{"compound": "InGaZnO₄ in the amorphous phase", "system": "In atom (bonded to 6 O; 3.63 Å from the defect) at an O vacancy holding one H (charge +1; as H on metal; the missing O was bonded to 3 In and 1 Ga; nearest metals In at 1.9 Å, In at 2.1 Å, Ga at 2.4 Å, In at 2.4 Å and Ga at 3.3 Å)", "method": "HSE06 on r²SCAN geometries", "remark": "such values missed their lab check, which had only other elements; a learned potential made the glass; includes a lasting rearrangement of the glass", "¹¹⁵In nuclear quadrupole coupling constant (C_Q) [MHz]": 226}
{"compound": "amorphous InGaZnO_x (In/Ga/Zn molar ratio 5/1/3)", "system": "In atom (bonded to 6 O at 2.09 to 2.24 Å), defect-free, melt-quenched sample 3", "method": "LAK on r²SCAN geometries", "remark": "such values missed their lab check, which had only other elements; a learned potential made the glass", "¹¹⁵In nuclear quadrupole coupling constant (C_Q) [MHz]": 140}
{"compound": "amorphous In-Ga mixed oxide with a molar In-to-Ga ratio of 3:1", "system": "In atom (bonded to 5 O; 2.27 Å from the defect) at an O vacancy (charge +2; the missing O was bonded to 3 In and 1 Ga; nearest metals Ga at 1.9 Å, In at 2.3 Å, In at 2.5 Å, In at 2.5 Å and In at 3.4 Å)", "method": "r2SCAN meta-GGA", "remark": "such values missed their lab check, which had only other elements; a learned potential made the glass; includes a lasting rearrangement of the glass", "¹¹⁵In nuclear quadrupole coupling constant (C_Q) [MHz]": -376, "quadrupolar asymmetry parameter ηQ": 0.73}
{"compound": "amorphous In2O3", "system": "In atom (bonded to 6 O; to 4 O without the defect; 2.75 Å from the defect) at interstitial H (charge -1; as a hydroxyl; nearest metals In at 2.6 Å, In at 2.6 Å, In at 2.8 Å, In at 2.9 Å and In at 3.0 Å)", "method": "LAK on r²SCAN geometries", "remark": "such values missed their lab check, which had only other elements; a learned potential made the glass; it may ionize in a larger cell; metals trap two of the electrons, and in HSE06 such forms are almost never as stable as charge +1; includes a lasting rearrangement of the glass", "¹¹⁵In nuclear quadrupole coupling constant (C_Q) [MHz]": -193}
{"compound": "amorphous In-Ga oxide (In:Ga = 1:5)", "system": "In atom (bonded to 5 O; 3.50 Å from the defect) at an O vacancy holding one H (charge -1; as H on metal; the missing O was bonded to 3 Ga; nearest metals Ga at 1.9 Å, Ga at 2.0 Å, Ga at 2.6 Å, Ga at 3.2 Å and Ga at 3.4 Å)", "method": "LAK on r²SCAN geometries", "remark": "such values missed their lab check, which had only other elements; a learned potential made the glass; metals trap two of the electrons, and in HSE06 such forms are almost never as stable as charge +1", "¹¹⁵In nuclear quadrupole coupling constant (C_Q) [MHz]": -273}
{"compound": "amorphous InGaZnO_x (In/Ga/Zn molar ratio 2/1/1)", "system": "In atom (bonded to 5 O at 2.09 to 2.28 Å), defect-free, melt-quenched sample 4", "method": "LAK on r²SCAN geometries", "remark": "such values missed their lab check, which had only other elements; a learned potential made the glass", "¹¹⁵In nuclear quadrupole coupling constant (C_Q) [MHz]": 207}
{"compound": "amorphous In-Ga mixed oxide with a molar In-to-Ga ratio of 1:1", "system": "In atom (bonded to 6 O; 3.77 Å from the defect) at interstitial H (charge +1; as a hydroxyl; nearest metals Ga at 2.5 Å, Ga at 2.6 Å, In at 2.7 Å, In at 3.0 Å and In at 3.0 Å)", "method": "LAK on r²SCAN geometries", "remark": "such values missed their lab check, which had only other elements; a learned potential made the glass", "¹¹⁵In nuclear quadrupole coupling constant (C_Q) [MHz]": 304}
{"compound": "amorphous In-Ga-Zn oxide (In:Ga:Zn = 1:1:2)", "system": "In atom (bonded to 6 O; 3.06 Å from the defect) at an O vacancy holding two H (charge 0; as two H on metals; the missing O was bonded to 2 In and 2 Zn; nearest metals Zn at 1.8 Å, In at 2.2 Å, In at 2.4 Å, Zn at 3.0 Å and Ga at 3.4 Å)", "method": "LAK on r²SCAN geometries", "remark": "such values missed their lab check, which had only other elements; a learned potential made the glass", "¹¹⁵In nuclear quadrupole coupling constant (C_Q) [MHz]": 331}
{"compound": "amorphous In-Ga-Zn oxide (In:Ga:Zn = 2:1:3)", "system": "In atom (bonded to 5 O and 1 H; to 5 O without the defect; 2.20 Å from the defect) at an O vacancy holding one H (charge -1; as H on metal; the missing O was bonded to 1 In, 2 Ga and 1 Zn; nearest metals Ga at 1.3 Å, In at 1.7 Å, Zn at 2.7 Å, Ga at 3.1 Å and Zn at 3.3 Å)", "method": "r2SCAN meta-GGA", "remark": "such values missed their lab check, which had only other elements; a learned potential made the glass; metals trap two of the electrons, and in HSE06 such forms are almost never as stable as charge +1", "¹¹⁵In nuclear quadrupole coupling constant (C_Q) [MHz]": 166, "quadrupolar asymmetry parameter ηQ": 0.12}
{"compound": "amorphous InGaZnO_x (In/Ga/Zn molar ratio 2/1/2)", "system": "In atom (bonded to 5 O; to 6 O without the defect; 2.54 Å from the defect) at an O vacancy (charge +2; the missing O was bonded to 3 In; nearest metals In at 2.5 Å, In at 2.5 Å, In at 2.5 Å, In at 3.3 Å and Zn at 3.4 Å)", "method": "r2SCAN meta-GGA", "remark": "such values missed their lab check, which had only other elements; a learned potential made the glass; includes a lasting rearrangement of the glass; the sign means little, as η is near 1", "¹¹⁵In nuclear quadrupole coupling constant (C_Q) [MHz]": -298, "quadrupolar asymmetry parameter ηQ": 0.99}
{"compound": "amorphous InGaZnO_x (In/Ga/Zn molar ratio 3/1/2)", "system": "In atom (bonded to 5 O; 3.39 Å from the defect) at an O vacancy (charge 0; the missing O was bonded to 1 In, 1 Ga and 2 Zn; nearest metals Ga at 1.8 Å, Zn at 1.9 Å, Zn at 2.4 Å, In at 2.5 Å and In at 3.4 Å)", "method": "LAK on r²SCAN geometries", "remark": "such values missed their lab check, which had only other elements; a learned potential made the glass", "¹¹⁵In nuclear quadrupole coupling constant (C_Q) [MHz]": 194}
{"compound": "amorphous InGaZnO_x (In/Ga/Zn molar ratio 4/2/3)", "system": "In atom (bonded to 5 O at 2.07 to 2.27 Å), defect-free, melt-quenched sample 4", "method": "HSE06 on r²SCAN geometries", "remark": "such values missed their lab check, which had only other elements; a learned potential made the glass", "¹¹⁵In nuclear quadrupole coupling constant (C_Q) [MHz]": 213}
{"compound": "amorphous In-Ga-Zn oxide (In:Ga:Zn = 1:2:1)", "system": "In atom (bonded to 6 O; 3.40 Å from the defect) at an O vacancy holding two H (charge +2; as one H on metal and a hydroxyl; the missing O was bonded to 1 In, 2 Ga and 1 Zn; nearest metals Ga at 1.7 Å, Ga at 2.2 Å, In at 2.4 Å, Zn at 2.5 Å and Zn at 3.6 Å)", "method": "LAK on r²SCAN geometries", "remark": "such values missed their lab check, which had only other elements; a learned potential made the glass", "¹¹⁵In nuclear quadrupole coupling constant (C_Q) [MHz]": -241}
{"compound": "amorphous In-Ga oxide (In:Ga = 2:1)", "system": "In atom (bonded to 5 O at 2.06 to 2.45 Å), defect-free, quenched sample 1", "method": "HSE06 on r²SCAN geometries", "remark": "such values missed their lab check, which had only other elements; a learned potential made the glass", "¹¹⁵In nuclear quadrupole coupling constant (C_Q) [MHz]": 277}
{"compound": "amorphous InGaZnO_x (In/Ga/Zn molar ratio 4/1/1)", "system": "In atom (bonded to 5 O at 2.08 to 2.23 Å), defect-free, melt-quenched sample 1", "method": "LAK on r²SCAN geometries", "remark": "such values missed their lab check, which had only other elements; a learned potential made the glass", "¹¹⁵In nuclear quadrupole coupling constant (C_Q) [MHz]": 263}
{"compound": "amorphous InGaZnO_x (In/Ga/Zn molar ratio 3/1/1)", "system": "In atom (bonded to 5 O at 2.06 to 2.20 Å), defect-free, melt-quenched sample 3", "method": "r²SCAN with semicore states", "remark": "such values missed their lab check, which had only other elements; a learned potential made the glass", "¹¹⁵In nuclear quadrupole coupling constant (C_Q) [MHz]": -209}
{"compound": "amorphous In-Ga-Zn oxide (In:Ga:Zn = 1:1:4)", "system": "In atom (bonded to 6 O; 3.98 Å from the defect) at interstitial H (charge -1; as a hydroxyl; nearest metals Zn at 2.4 Å, Zn at 2.4 Å, Ga at 3.1 Å, In at 3.4 Å and Ga at 3.4 Å)", "method": "LAK on r²SCAN geometries", "remark": "such values missed their lab check, which had only other elements; a learned potential made the glass; metals trap two of the electrons, and in HSE06 such forms are almost never as stable as charge +1", "¹¹⁵In nuclear quadrupole coupling constant (C_Q) [MHz]": 331}
{"compound": "amorphous In-Zn mixed oxide with a molar In-to-Zn ratio of 2:1", "system": "In atom (bonded to 6 O; 3.25 Å from the defect) at an O vacancy (charge +2; the missing O was bonded to 3 In; nearest metals In at 2.2 Å, In at 2.2 Å, In at 2.8 Å, In at 3.3 Å and In at 3.6 Å)", "method": "HSE06 on r²SCAN geometries", "remark": "such values missed their lab check, which had only other elements; a learned potential made the glass; includes a lasting rearrangement of the glass", "¹¹⁵In nuclear quadrupole coupling constant (C_Q) [MHz]": -243}
{"compound": "amorphous In-Zn mixed oxide with a molar In-to-Zn ratio of 1:2", "system": "In atom (bonded to 4 O; to 5 O without the defect; 2.69 Å from the defect) at an O vacancy (charge +2; the missing O was bonded to 3 In and 1 Zn; nearest metals In at 2.3 Å, Zn at 2.5 Å, In at 2.7 Å, In at 3.2 Å and In at 3.3 Å)", "method": "r2SCAN meta-GGA", "remark": "such values missed their lab check, which had only other elements; a learned potential made the glass", "¹¹⁵In nuclear quadrupole coupling constant (C_Q) [MHz]": -265, "quadrupolar asymmetry parameter ηQ": 0.86}
{"compound": "amorphous InGaZnO_x (In/Ga/Zn molar ratio 1/3/6)", "system": "In atom (bonded to 5 O at 2.03 to 2.47 Å), defect-free, melt-quenched sample 1", "method": "LAK on r²SCAN geometries", "remark": "such values missed their lab check, which had only other elements; a learned potential made the glass", "¹¹⁵In nuclear quadrupole coupling constant (C_Q) [MHz]": 263}
{"compound": "amorphous In-Ga mixed oxide with a molar In-to-Ga ratio of 1:2", "system": "In atom (neighbours O at 2.13, 2.13, 2.20, 2.23 and 2.34 Å; H at 1.84 Å; nearest metal Ga at 3.03 Å; 1.84 Å from the defect) at interstitial H (charge -1; as H on metal; nearest metals In at 1.8 Å, Ga at 2.1 Å, Ga at 3.1 Å, Ga at 3.4 Å and Ga at 3.7 Å)", "method": "r2SCAN meta-GGA", "remark": "such values missed their lab check, which had only other elements; a learned potential made the glass; usually not the lowest form at this charge; the sign means little, as η is near 1", "¹¹⁵In nuclear quadrupole coupling constant (C_Q) [MHz]": 255, "quadrupolar asymmetry parameter ηQ": 0.90}
{"compound": "amorphous In-Ga-Zn oxide (In:Ga:Zn = 2:2:1)", "system": "In atom (bonded to 5 O; 3.07 Å from the defect) at interstitial H (charge +1; as a hydroxyl; nearest metals In at 2.4 Å, In at 2.6 Å, Ga at 2.7 Å, In at 3.1 Å and In at 3.3 Å)", "method": "r2SCAN meta-GGA", "remark": "such values missed their lab check, which had only other elements; a learned potential made the glass; includes a lasting rearrangement of the glass", "¹¹⁵In nuclear quadrupole coupling constant (C_Q) [MHz]": -183, "quadrupolar asymmetry parameter ηQ": 0.61}